Calculated properties

Calculations on layered hexagonal (held flat) ZnO with Na on 16.7% of the cation sites and In on 16.7% of the cation sites (stress-free, one quasi-random Zn32Na8In8O48 cell) with DFT-PBEsol (remark: not checked against measurements) yield a total energy relative to the wurtzite structure of 42.6 meV per formula unit.
Calculations on the reaction Ru(CH2CHCH2)2(cod)* → Ru(CH2CHCH2)(CH2CCH2)(cod)* + H* on Ru(0001) precovered with 7.5 NH per nm² (1.59 nm² cell, cod: 1,5-cyclooctadiene) with RPBE//rev-vdW-DF2 (remark: the layer has a lower arrangement that the search missed; any barrier to entering the layer is left out) yield an ETS − E(gas-phase reactant) of 2.16 eV.
With r²SCAN+rVV10, we obtain for the etch step F2(g) → F (on a further Ge) + F (on the site's own Ge), with none of the surface's bonds parted, though Ge-Ge is stretched to 3.0 Å (the first reaction of F2 near the Ge-Ge back bond of (*Ge)2GeF2; once the site has reacted with 1 HF) on H/Ge(100)-(2×1) with H-Ge-Ge-H dimers (lateral cell size: 1.28 nm²) a ZPE correction to the reaction energy (separated reactants → product) of 0.02 eV.
Calculations on a Zn atom (neighbours O at 2.01, 2.02, 2.03 and 2.07 Å; nearest metal Ga at 2.73 Å; 2.53 Å from the defect) at an O vacancy holding one H (charge 0; as H on metal; the missing O was bonded to 2 Ga and 1 Zn; nearest metals Ga at 1.7 Å, Ga at 1.9 Å, Zn at 2.6 Å, Ga at 3.0 Å and Ga at 3.2 Å) in amorphous mixed oxide of indium, gallium and zinc in the atomic proportions 1:2:1 with LAK on r²SCAN geometries (remark: not checked against measurements; a learned potential made the glass; it may ionize in a larger cell; the isotropic part lacks core polarization; this form is never the stable one in HSE06) yield an isotropic ⁶⁷Zn hyperfine coupling constant of 83.0 MHz, a principal ⁶⁷Zn HFCC (smallest in magnitude) of 75.0 MHz, a ⁶⁷Zn hyperfine tensor eigenvalue of second-largest magnitude of 79.0 MHz and a largest-magnitude principal component of the zinc-67 hyperfine interaction of 94.0 MHz.
With r²SCAN+rVV10 on rev-vdW-DF2 geometries, we obtain for an ordered monolayer of the phosphonic acid C18H39O3P (R-PO(OH)2 → RPO3H* + ½ H2, R = octadecyl) on bare (110)-oriented niobium surface (coverage 4.34 molecules nm⁻², 1 per surface cell) (remark: this kind of calculation missed its lab check; such changes were mostly too negative) a ΔWF upon coating of -2.49 eV.
With r²SCAN molecular dynamics, we obtain for the recoil ejection of AlCl from the surface of initially unterminated α-Al2O3(0001) carrying O-to-2 Cl replacements at 2.9 per nm² (kick along the outward normal to the group fragment of 1 Al and 1 Cl as a whole, which has 2 Al-O and 2 Al-Cl bonds to the surface and whose Al lies 1.64 Å below the highest atom, 1.37 nm² cell at 0 K) (remark: not checked against measurements; may be off, as the trajectory didn't conserve energy well; it passes close to another atom; a weaker kick sends it skimming sideways, and might free it in the end; the threshold for a recoil of one of its atoms alone could be quite different) a minimum recoil energy for the Al to leave as AlCl3 of 9.01 eV.
With r²SCAN+rVV10, we obtain for a surface O atom (bonded to Si, and to Sb of the adsorbate; 0.3 Å below the adsorbate-free surface's top heavy atom) beside the adsorbed product of the step O-SbCl2* + H → O-SbCl* + HCl (earlier: SbCl3 binds at O-H and loses Cl as HCl) on α-cristobalite SiO2(101) with 4.9 single silanols per nm² (coverage 0.61 per nm²) (remark: the product may have lower forms) a d(O–Si) of 1.60 angstrom and an interatomic distance of the O-Sb bond (substrate to adsorbate) of 1.94 angstrom.
Calculations on an In atom (bonded to 6 O at 2.11 to 2.30 Å) in amorphous mixed oxide of indium, gallium and zinc in the atomic proportions 5:1:3 (quenched sample no. 6, free of defects) with DFT-r2SCAN (remark: such values missed their lab check, which had only other elements; a learned potential made the glass) yield a QCC C_Q for In-115 of 171 MHz and a quadrupolar asymmetry parameter ηQ of 0.23.
Calculations on a C atom (in C8H24N4Ta; bonded to 3 H and N; one of 8 alike) of the adsorbed product of the step Ta(NMe2)5 → Ta(NMe2)4* + NMe2* on bare (111)-oriented copper surface (adsorption density 1.14 nm⁻²) with r²SCAN ΔSCF on r²SCAN+rVV10 geometries (remark: its lab check passed, but had no case like this; the product may have lower forms; the hole is probably overscreened in this small cell) yield a C 1s core-level binding energy (CLBE, Fermi-level reference, aligned to one measured peak) of 286.27 eV.
Calculations on the band of the in-plane vibration of H bonded to three Ir (the lower in wavenumber of 2 such; one mode per cell) at the reacting site before the step NMe2* + H* → HNMe2 (earlier: HNMe2 dissociates at a bond to H) on Ir(111) with no preadsorbed species (slab model with a cell area of 1.0 nm²) with rev-vdW-DF2 (remark: not checked against measurements) yield a surface-normal component of the infrared intensity per cell of 0.0 km/mol.
Calculations on the etch step (*C)3CF + HF(g) → (*C)2CF2 + *CH (HF breaking the C-C back bond) on diamond(111), with one F on each top C atom (0.88 nm² cell) with HSE06-D3(BJ)//r²SCAN+rVV10 with a CCSD(T) cluster correction (remark: r2SCAN+rVV10 missed its lab check on barriers) yield a reaction barrier measured from the adsorbed initial state of 10.62 eV, a TS energy relative to isolated reactants of 10.56 eV, an energy barrier for the reverse reaction of 2.29 eV and a ΔE‡_overall (maximum of Ej − Ei with state j after state i) of 10.62 eV.
Calculations on Co(acac)3 adsorbed on Co/Si-terminated CoSi(100) precovered with 3.8 I per nm² (1.56 nm² cell, acac: acetylacetonate) with optB88-vdW//rev-vdW-DF2 (remark: the same calculation in rev-vdW-DF2 missed its lab check on clean surfaces; the search may have missed a lower arrangement of the layer) yield an adsorbate binding energy (negative = attractive) of -1.65 eV and a ΔE_ads relative to the clean surface (positive = weaker adsorption) of 0.67 eV.
Calculations on Y-doped wurtzite AlN with Y on 8.33% of cation sites ((0001) film, -2% biaxial strain, Al44Y4N48 SQS cell, homogeneous polarization switching via the h-BN-like structure) with r²SCAN+rVV10 yield a c-axis spontaneous polarization, half the polarization change on switching of 137.2 μC/cm², a mean anion displacement relative to the cations of 1.241 angstrom and a path-averaged dynamical charge of the anion of -2.93 e.
With ωB97X-D3(BJ), we obtain for gas-phase HBr activation by RhH(CO)3 through oxidative addition to yield RhH2Br(CO)3 a 298 K reaction entropy at 1 bar of -149.4 J/(mol K) and a ΔZPE_rxn of 12.9 kJ mol⁻¹.
With r²SCAN+rVV10, we obtain for initially clean, unterminated 4H-SiC(11-20) after adsorbing 29.8 nm⁻² of H (in-plane supercell area: 1.07 nm2) (remark: a rebuilt layer, which a real surface needn't reach; this method missed its lab check on level shifts) an energy of the highest occupied electronic state in the slab's upper half, with the vacuum level at zero of -5.84 eV and an E_CBM − E_vac for the slab's top half of -2.32 eV.
Calculations on vacancy-mediated zinc diffusion in tantalum hemicarbide (space group P-3m1) (substitutional on the Ta site, paired with V_Ta) with DFT-r2SCAN yield a magnetic moment of Zn in the lowest-energy state of 0 μB, a ΔV_rel (ground state) of -3.0 Å^3, a nearest zinc-carbon separation in the lowest-energy state of 2.30 angstrom and a nearest zinc-tantalum separation in the lowest-energy state of 2.86 angstrom.